According to r²SCAN+rVV10, melt-quenched amorphous In0.78Al0.12Sn0.1O1.55 (remark: a learned potential made the glass) has a mass per unit volume of 6.526 g/cm3, an E-modulus of 117 GPa, an avg. CN of cations of 5.57, an average bond length of 2.118 Å and an energy of formation of -1.95 eV per atom.
At the r²SCAN+rVV10 level, amorphous Si63Mg37 oxide (remark: a learned potential made the glass) shows a mass per unit volume of 2.602 g/cm3, an E-modulus of 85.2 GPa, an avg. CN of cations of 4.24, an average bond length of 1.787 Å and an energy of formation of -2.97 eV per atom.
According to r²SCAN+rVV10, melt-quenched amorphous Ge45Se42Te13 (remark: a learned potential made the glass) has a mass per unit volume of 4.835 g/cm3, an E-modulus of 25.8 GPa, a mean coordination number (MCN) of 2.89, an average bond length of 2.517 Å and an energy of formation of -0.103 eV per atom.
At the r²SCAN+rVV10 level, melt-quenched amorphous As20Ge37S24Se19 (remark: a learned potential made the glass) shows a mass per unit volume of 4.165 g/cm3, an E-modulus of 31.1 GPa, a mean coordination number (MCN) of 2.92, an average bond length of 2.395 Å and an energy of formation of -0.112 eV per atom.
At the r²SCAN+rVV10 level, melt-quenched amorphous Sn0.31Si0.3In0.21Zn0.18O1.715 (remark: a learned potential made the glass) shows a mass per unit volume of 5.161 g/cm3, an E-modulus of 105 GPa, an avg. CN of cations of 4.99, an average bond length of 1.972 Å and an energy of formation of -2.12 eV per atom.
At the r²SCAN level, a-B13Co5Fe82 (remark: a learned potential made the glass) shows a mass per unit volume of 7.511 g/cm3, a mean coordination number (MCN) of 12.4, an average bond length of 2.513 Å and an energy of formation of 0.0684 eV per atom.
According to r²SCAN, amorphous Co75B20Sc5 (remark: a learned potential made the glass) has a mass per unit volume of 7.872 g/cm3, a mean coordination number (MCN) of 12.1, an average bond length of 2.434 Å and an energy of formation of -0.0150 eV per atom.
At the r²SCAN+rVV10 level, amorphous Ta62Al21Nb17 oxide (remark: a learned potential made the glass) shows a mass per unit volume of 6.226 g/cm3, an E-modulus of 88.7 GPa, an avg. CN of cations of 5.32, an average bond length of 1.923 Å and an energy of formation of -3.02 eV per atom.
According to r²SCAN+rVV10, melt-quenched amorphous Hf0.72Mg0.23Al0.05OxNy (N/(N+O) = 0.27) (remark: a learned potential made the glass) has a mass per unit volume of 8.335 g/cm3, an E-modulus of 149 GPa, an avg. CN of cations of 5.61, an average bond length of 2.090 Å and an energy of formation of -2.99 eV per atom.
According to r²SCAN, a-B14Co67Ta19 (remark: a learned potential made the glass) has a mass per unit volume of 11.05 g/cm3, a mean coordination number (MCN) of 12.2, an average bond length of 2.522 Å and an energy of formation of -0.0119 eV per atom.
According to r²SCAN+rVV10, amorphous Al51Si28Zr14Hf7 oxynitride with 35% N (remark: a learned potential made the glass) has a mass per unit volume of 4.002 g/cm3, an E-modulus of 159 GPa, an avg. CN of cations of 4.58, an average bond length of 1.883 Å and an energy of formation of -2.53 eV per atom.
According to r²SCAN+rVV10, melt-quenched amorphous In0.6Zn0.4O1.3 (remark: a learned potential made the glass) has a mass per unit volume of 6.435 g/cm3, an E-modulus of 104 GPa, an avg. CN of cations of 4.98, an average bond length of 2.100 Å and an energy of formation of -1.68 eV per atom.
According to r²SCAN+rVV10, melt-quenched amorphous Ge47S24Sn14Te15 (remark: a learned potential made the glass) has a mass per unit volume of 4.913 g/cm3, an E-modulus of 41.7 GPa, a mean coordination number (MCN) of 3.24, an average bond length of 2.570 Å and an energy of formation of -0.0748 eV per atom.
At the r²SCAN+rVV10 level, melt-quenched amorphous Al0.43Ge0.42Si0.1Ga0.05O1.76 (remark: a learned potential made the glass) shows a mass per unit volume of 3.591 g/cm3, an E-modulus of 89.0 GPa, an avg. CN of cations of 4.32, an average bond length of 1.776 Å and an energy of formation of -2.43 eV per atom.
According to r²SCAN+rVV10, amorphous 90.7SiO<sub>2</sub>–9.3La<sub>2</sub>O<sub>3</sub> (mol%) (remark: a learned potential made the glass) has a mass per unit volume of 3.025 g/cm3, an E-modulus of 67.6 GPa, an avg. CN of cations of 4.44, an average bond length of 1.845 Å and an energy of formation of -3.11 eV per atom.
At the r²SCAN+rVV10 level, melt-quenched amorphous Bi0.6W0.4O2.1 (remark: a learned potential made the glass) shows a mass per unit volume of 7.767 g/cm3, an E-modulus of 48.6 GPa, an avg. CN of cations of 5.56, an average bond length of 2.156 Å and an energy of formation of -1.85 eV per atom.
According to r²SCAN+rVV10, melt-quenched amorphous Nb0.57La0.43O2.07 (remark: a learned potential made the glass) has a mass per unit volume of 5.291 g/cm3, an E-modulus of 70.6 GPa, an avg. CN of cations of 6.41, an average bond length of 2.238 Å and an energy of formation of -3.27 eV per atom.
At the r²SCAN+rVV10 level, melt-quenched amorphous Sb33Se36Te31 (remark: a learned potential made the glass) shows a mass per unit volume of 5.485 g/cm3, an E-modulus of 20.2 GPa, an average bond length of 2.740 Å and an energy of formation of -0.0881 eV per atom.
At the r²SCAN+rVV10 level, melt-quenched amorphous Ti0.5Te0.5O2 (remark: a learned potential made the glass) shows a mass per unit volume of 4.739 g/cm3, an E-modulus of 63.9 GPa, an avg. CN of cations of 4.71, an average bond length of 1.932 Å and an energy of formation of -2.19 eV per atom.
At the r²SCAN+rVV10 level, melt-quenched amorphous Zr0.68Al0.17Si0.15O1.915 (remark: a learned potential made the glass) shows a mass per unit volume of 4.784 g/cm3, an E-modulus of 131 GPa, an avg. CN of cations of 5.86, an average bond length of 2.040 Å and an energy of formation of -3.47 eV per atom.
At the r²SCAN+rVV10 level, amorphous 44.9Al<sub>2</sub>O<sub>3</sub>–39.1GeO<sub>2</sub>–15.9ZrO<sub>2</sub> (mol%) (remark: a learned potential made the glass) shows a mass per unit volume of 3.928 g/cm3, an E-modulus of 137 GPa, an avg. CN of cations of 4.85, an average bond length of 1.860 Å and an energy of formation of -2.82 eV per atom.
At the r²SCAN+rVV10 level, melt-quenched amorphous Si0.68Ba0.32O1.68 (remark: a learned potential made the glass) shows a mass per unit volume of 3.660 g/cm3, an E-modulus of 62.0 GPa, an avg. CN of cations of 5.23, an average bond length of 2.210 Å and an energy of formation of -3.13 eV per atom.
According to r²SCAN, a-B5Co79Zr16 (remark: a learned potential made the glass) has a mass per unit volume of 8.266 g/cm3, a mean coordination number (MCN) of 12.2, an average bond length of 2.588 Å and an energy of formation of -0.0246 eV per atom.
At the r²SCAN+rVV10 level, melt-quenched amorphous Ge0.59Ga0.41O1.795 (remark: a learned potential made the glass) shows a mass per unit volume of 4.393 g/cm3, an E-modulus of 65.6 GPa, an avg. CN of cations of 4.37, an average bond length of 1.821 Å and an energy of formation of -1.80 eV per atom.